Computed values

When Bi2 O8 Si1 Sr1 (P-3, No. 147) is calculated with DFT-HSE06, the hole mass (harmonic mean over directions) is 2.297 m_e.